Task: estimate the HSE06 result for V_O in a-In-Ga-Zn-O (In:Ga:Zn = 1:3:6) (model 7 (154 atoms/cell), Fermi level at E<sub>C</sub>, reservoir ½O<sub>2</sub>) (remark: a learned potential made the glass; not checked against measurements).
Answer: lowest formation energy plus long-range migration barrier (charge +2) 4.65 eV

Q: What does r2SCAN+rVV10 give for a surface Ru atom (bonded to 9 Ru, and to N of the adsorbate; 0.1 Å above the adsorbate-free surface's top heavy atom; one of 2 alike) beside intact adsorbed Hf(NMe2)4 on bare Ru(0001) surface (adsorbed at a surface density of 0.99 × 10¹⁴ per cm²)?
A: The shortest bond length Ru-Ru is 2.63 Å, the longest bond length Ru-Ru is 2.88 Å and the bond length Ru-N (to the adsorbate) is 2.22 Å.

Task: estimate the harmonic transition-state theory on rev-vdW-DF2 result for CHNH(ads) → HCN(ads) + H(ads) on Si-terminated CoSi<sub>2</sub>(111) (remark: this method missed its lab check on barriers).
Answer: log10 of the forward rate constant in s⁻¹ (200 °C) 0.2, log10 of the forward rate constant in s⁻¹ (300 °C) 2.5, log10 of the forward rate constant in s⁻¹ (400 °C) 4.1 and log10 of the backward rate constant in s⁻¹ (300 °C, per site at unit coverages) 3.1

Task: estimate the transition-state theory on optB88-vdW//r2SCAN+rVV10 result for the reaction O-H* + RuCpEt(CO)2 → O-Ru(C5H5)(CO)2* + C2H6 (RuCpEt(CO)2 = dicarbonyl(cyclopentadienyl)(ethyl)ruthenium) at a full inhibitor layer of (dimethylamino)trimethylsilane (bound by SiMe3(NMe2) + H* → SiC3H9* + C2H7N; 2.8 per nm²), less one molecule per cell, on amorphous SiO2 with 4.1 OH per nm² (1.45 nm² cell, gas at 10 Pa) (remark: not checked against measurements; a spectator ligand has slipped on or left its metal; one patch of a glass that a learned potential made; the slab has a lower form; with estimated vibrations).
Answer: log10 of the rate constant of the reaction from the adsorbed state in s⁻¹ (250 °C) -12.1

Task: estimate the HSE06 (partly with r2SCAN force constants) + T-matrix and Boltzmann transport result for Y substituting for Zn in wurtzite zinc oxide [P6<sub>3</sub>mc, #186] (charge state +1, free-carrier scattering neglected, defect concentration 1 × 10²⁰ cm⁻³) (remark: the same calculation in r2SCAN missed its lab check on dopants that give free carriers).
Answer: mean phonon-defect scattering rate from the mass change alone (1.5 THz) 0.13 ns⁻¹, mean phonon-defect scattering rate from the mass change alone (2 THz) 0.53 ns⁻¹, mean phonon-defect scattering rate from the mass change alone (3 THz) 7.7 ns⁻¹ and mean phonon-defect scattering rate from the mass change alone (4 THz) 7.3 ns⁻¹

Task: estimate the r2SCAN ΔSCF on r2SCAN+rVV10 geometries result for a Hf atom (in Cl3Hf; bonded to 3 Cl, and to 3 N of the surface) of the adsorbed product of the step N-H* + HfCl4 → N-HfCl3* + HCl on NH<sub>2</sub>/NH-terminated a-Si<sub>3</sub>N<sub>4</sub> (4.3 NH<sub>2</sub> nm⁻², 4.3 NH nm⁻²) (adsorbed at a surface density of 0.86 × 10¹⁴ per cm²) (remark: not checked against measurements; one small patch, and a learned potential made the glass; the surface is metastable, as it has a lower form; the product may have lower forms; less sure, as electrons probably drifted into a level that the hole pulls down; less sure for a transition metal in a compound).
Answer: core-level Hf 4f7/2 binding-energy shift (relative to Hf bonded to 4 Cl in gaseous HfCl4) -3.43 eV and final-state (screening) part of the Hf 4f7/2 shift (relative to Hf bonded to 4 Cl in gaseous HfCl4) -1.25 eV

Task: estimate the rev-vdW-DF2//r2SCAN+rVV10 result for the reaction H(surface) + HI(g) → I(surface) + H2(g) on Si(100)-(2×1), with one H on each dimer atom, after replacing 0.8 H per nm² by I (1.18 nm² cell) (remark: r2SCAN+rVV10 missed its lab check on metals).
Answer: mean reaction energy (from zero up to this coverage) -0.96 eV

Task: estimate the rev-vdW-DF2 result for the SiN(CH<sub>3</sub>)<sub>2</sub>* + H* → HN(CH<sub>3</sub>)<sub>2</sub>* + Si* step on the Si-terminated (112) facet of tetragonal MoSi<sub>2</sub> (remark: not checked against measurements).
Answer: reaction energy (each species adsorbed separately) -0.07 eV